Within HSE12s, Co8 Fe3 Ni2 Ru3 in Fmm2 (remark: doubtful: it includes the strain energy of another functional's geometry) is found to have an excess enthalpy over a mechanical mixture of P-4m2 Co4Fe3Ni and P-4m2 Co4Ru3Ni of -43.82 meV/atom.